HgSnSe in P3m1 by hybrid DFT (HSE06) -> theoretical band gap 0.39 eV
Ag₃In₂GaSe₆ in C2, point defect Pb(In) (site 1 of 3), 1-in-4 replacement by DFT (PBEsol) (remark: doubtful) -> theoretical widest gap near the Fermi level 0.269 eV